crystal; system; theory; remark; result
bare Rh(111) surface; "surface Rh atom (bonded to H and 9 Rh; level with the adsorbate-free surface's top heavy atom; one of 2 alike) beside reacted SiHCl3 (split into Cl2Si (on Rh), H (on Rh) and Cl (on Rh)), coverage 1.01 per nm²"; r2SCAN on r2SCAN+rVV10 geometries; other products may be lower; "Bader charge on Rh in the ground state 0.01 e; Bader charge on Rh in the core-hole state, including the charge of the hole -0.11 e; spread of initial-state Rh 3d5/2 binding-energy shifts over like sites (maximum minus minimum) 0.09 eV"
an extra Rh atom in amorphous CaMgSi2O6; charge +3, mean over cells' lowest sites; r2SCAN; a learned potential made the glass; "atoms-in-molecules (AIM) charge on Rh 1.32 e; net spin moment 0.0 μB"
an extra Rh atom in amorphous Sc2O3; charge +1, mean over cells' lowest sites; r2SCAN; a learned potential made the glass; "atoms-in-molecules (AIM) charge on Rh 0.44 e; net spin moment 0.0 μB"
amorphous BN (sp²-bonded) containing one interstitial Rh atom; charge +2, mean over cells' lowest sites; r2SCAN; the glass is a bond-switching model; "atoms-in-molecules (AIM) charge on Rh 0.77 e; net spin moment 1 μB"